Crystal; Symmetry; Case; Method; Result
CaMg2; -; (10-10) film, about 11 Å thick, with Sr for the outermost Ca; DFT (PBEsol); "mean NN distance 3.211 angstrom; thickness d from the bottommost to the topmost atom 9.364 angstrom; first-neighbor distance from a substitutional site to the film's host atoms 3.541 angstrom"
orthorhombic ZnGeN2; Pna21; (100)-oriented surface, 5.5 Å slab; DFT (PBE); "mean NN distance 1.818 angstrom; separation of the film's two opposite outermost atomic planes 3.914 angstrom; minimum interatomic distance 1.777 angstrom"
orthorhombic BaBr2; -; (001)-oriented surface, 14.8 Å slab; r2SCAN meta-GGA; "mean NN distance 3.242 angstrom; separation of the film's two opposite outermost atomic planes 13.48 angstrom; minimum interatomic distance 3.197 angstrom"
Mg2LaTaO6; R-3; (11-20)-oriented surface, 8.4 Å slab; DFT (PBEsol); "mean NN distance 2.008 angstrom; separation of the film's two opposite outermost atomic planes 6.985 angstrom; minimum interatomic distance 1.866 angstrom"
ordered Ge0.5Si0.5O2; C2221; (110)-oriented surface, 5.0 Å slab; r2SCAN meta-GGA; "mean NN distance 1.652 angstrom; separation of the film's two opposite outermost atomic planes 2.354 angstrom; minimum interatomic distance 1.616 angstrom"
ordered CdS0.5Se0.5; Pmn21; (100)-oriented surface, 6.2 Å slab; DFT-LDA; "mean NN distance 2.478 angstrom; separation of the film's two opposite outermost atomic planes 4.593 angstrom; minimum interatomic distance 2.422 angstrom"
AgCoO2; R-3m; (11-20) surface, 7.1 Å film; DFT (PBEsol); "mean NN distance 1.906 angstrom; separation of the film's two opposite outermost atomic planes 5.593 angstrom; minimum interatomic distance 1.820 angstrom"
Sn2Ge3SeTe4; Cm; (010) surface, 6.3 Å film; DFT (PBEsol); mean NN distance 2.707 angstrom
CrB-type CaSi; Cmcm; (100) surface, 11.2 Å film; DFT (PBEsol); "mean NN distance 2.726 angstrom; separation of the film's two opposite outermost atomic planes 9.022 angstrom; minimum interatomic distance 2.356 angstrom"
PbSn3O8; Cmmm; (100)-oriented surface, 3.4 Å slab; DFT (PBEsol); "mean NN distance 2.055 angstrom; separation of the film's two opposite outermost atomic planes 2.641 angstrom; minimum interatomic distance 2.039 angstrom"
HfZrTaSe6; Cm; sheet, 1 layer; PBE+D3(BJ); "mean NN distance 2.634 angstrom; thickness d from the bottommost to the topmost atom 3.282 angstrom; unit-cell parameter a 3.631 angstrom; b-axis lattice constant 18.91 angstrom"
MnCoPtNi; Pmm2; (110)-oriented surface, 6.4 Å slab; DFT (PBEsol); "mean NN distance 2.465 angstrom; separation of the film's two opposite outermost atomic planes 4.557 angstrom; minimum interatomic distance 2.412 angstrom"
beta-Ga2O3; -; (001)-oriented surface, 11.4 Å slab; DFT (PBE); "mean NN distance 1.871 angstrom; separation of the film's two opposite outermost atomic planes 10.51 angstrom; minimum interatomic distance 1.814 angstrom"
rammelsbergite (NiAs2); Pnnm; (010)-oriented surface, 11.5 Å slab; DFT (PBEsol); "mean NN distance 2.308 angstrom; separation of the film's two opposite outermost atomic planes 10.17 angstrom; minimum interatomic distance 2.275 angstrom"
wurtzite CdTe; P63mc; (10-10) surface, 7.9 Å film; DFT-LDA; "mean NN distance 2.722 angstrom; separation of the film's two opposite outermost atomic planes 5.779 angstrom; minimum interatomic distance 2.682 angstrom"
Si2CGe; Pmn21; (100)-oriented surface, 8.5 Å slab; DFT (PBEsol); "mean NN distance 1.991 angstrom; separation of the film's two opposite outermost atomic planes 8.091 angstrom; minimum interatomic distance 1.800 angstrom"
4H-Ag; -; (0001)-oriented surface, 16.3 Å slab; DFT (PBEsol); "mean NN distance 2.859 angstrom; separation of the film's two opposite outermost atomic planes 13.98 angstrom; minimum interatomic distance 2.857 angstrom"
NbN; -; (11-20) surface slab, approximately 9 Å thick, with Zr on the outermost Nb sites; DFT (PBE); "mean NN distance 2.181 angstrom; thickness d from the bottommost to the topmost atom 7.435 angstrom; first-neighbor distance from a substitutional site to the film's host atoms 2.119 angstrom"
PtNiSi; F-43m; (110)-oriented surface, 7.7 Å slab; DFT (PBEsol); "mean NN distance 2.341 angstrom; separation of the film's two opposite outermost atomic planes 5.922 angstrom; minimum interatomic distance 2.317 angstrom"
Ta2VSi6; C222; (001)-oriented surface, 6.5 Å slab; DFT (PBE); "mean NN distance 2.556 angstrom; separation of the film's two opposite outermost atomic planes 4.423 angstrom; minimum interatomic distance 2.543 angstrom"
Na4IrO4; I4/m; (001)-oriented surface, 7.0 Å slab; DFT (PBEsol); "mean NN distance 2.077 angstrom; separation of the film's two opposite outermost atomic planes 4.740 angstrom; minimum interatomic distance 1.913 angstrom"
CaC2-I; -; (110)-oriented surface, 13.5 Å slab; r2SCAN meta-GGA; "mean NN distance 1.695 angstrom; separation of the film's two opposite outermost atomic planes 11.02 angstrom; minimum interatomic distance 1.254 angstrom"
PtPd2; I4/mmm; (001)-oriented surface, 5.9 Å slab; DFT (PBE); "mean NN distance 2.768 angstrom; separation of the film's two opposite outermost atomic planes 3.875 angstrom; minimum interatomic distance 2.768 angstrom"
ordered In0.5Ga0.5Te; R-3m; (11-20)-oriented surface, 6.4 Å slab; DFT (PBEsol); "mean NN distance 2.809 angstrom; separation of the film's two opposite outermost atomic planes 5.330 angstrom"
In2GaP2As; P3m1; (11-20) surface, 6.2 Å film; DFT (PBEsol); "mean NN distance 2.461 angstrom; separation of the film's two opposite outermost atomic planes 4.856 angstrom; minimum interatomic distance 2.350 angstrom"
Ta2O5; -; (010) film, about 13 Å thick, with Se for the outermost O; DFT (PBEsol); "mean NN distance 2.106 angstrom; thickness d from the bottommost to the topmost atom 13.68 angstrom; first-neighbor distance from a substitutional site to the film's host atoms 2.546 angstrom"
delafossite PdCoO2; R-3m; (11-20)-oriented surface, 4.2 Å slab; DFT (PBEsol); "mean NN distance 1.858 angstrom; separation of the film's two opposite outermost atomic planes 2.755 angstrom; minimum interatomic distance 1.812 angstrom"
Ge2Sb2Se5; Cm; (010)-oriented surface, 5.6 Å slab; DFT-LDA; "mean NN distance 2.538 angstrom; separation of the film's two opposite outermost atomic planes 3.111 angstrom; minimum interatomic distance 2.470 angstrom"
ordered TiSe0.5S0.5; P-6m2; (11-20)-oriented surface, 11.5 Å slab; DFT (PBEsol); "mean NN distance 2.424 angstrom; separation of the film's two opposite outermost atomic planes 10.40 angstrom; minimum interatomic distance 2.296 angstrom"
Nb4C2PS; P-6m2; (11-20)-oriented surface, 8.3 Å slab; DFT (PBE); "mean NN distance 2.245 angstrom; separation of the film's two opposite outermost atomic planes 7.277 angstrom; minimum interatomic distance 2.114 angstrom"
LiBeIrCu; F-43m; (110)-oriented surface, 9.8 Å slab; DFT (PBEsol); "mean NN distance 2.334 angstrom; separation of the film's two opposite outermost atomic planes 9.702 angstrom; minimum interatomic distance 2.257 angstrom"
NiAuSn8; C222; (010)-oriented surface, 5.7 Å slab; DFT-LDA; "mean NN distance 2.649 angstrom; separation of the film's two opposite outermost atomic planes 2.680 angstrom; minimum interatomic distance 2.628 angstrom"